1. Al8 Co1 Hf2 (space group P4/mmm, tetragonal): DFT-r2SCAN electrons per atom (filled shells, Hf 5d) 3.5, band centre from the Fermi level (filled shells, Hf 5d) -2.92 eV, electrons per atom (filled shells, Co 3d) 8.2, band centre from the Fermi level (filled shells, Co 3d) -2.14 eV, electrons per atom (filled shells, Al 3p) 2.1, band centre from the Fermi level (filled shells, Al 3p) -4.08 eV
2. At1 S1 Sr1 (space group C2/m, monoclinic): r²SCAN+rVV10 electrons per atom (filled shells, S 3p) 4.9, band centre from the valence band top (filled shells, S 3p) -2.44 eV, electrons per atom (filled shells, At 6p) 5.7, band centre from the valence band top (filled shells, At 6p) -1.07 eV
3. Cr1 Pt14 V1 (space group P4/mmm, tetragonal): DFT-r2SCAN electrons per atom (filled shells, V 3d) 3.7, band centre from the Fermi level (filled shells, V 3d) -2.45 eV, electrons per atom (filled shells, Cr 3d) 4.9, band centre from the Fermi level (filled shells, Cr 3d) -2.27 eV, electrons per atom (filled shells, Pt 5d) 8.9, band centre from the Fermi level (filled shells, Pt 5d) -3.55 eV
4. Cr1 Mo1 Te4 (space group P1, triclinic): r²SCAN+rVV10 electrons per atom (filled shells, Te 5p) 4.2, band centre from the Fermi level (filled shells, Te 5p) -2.94 eV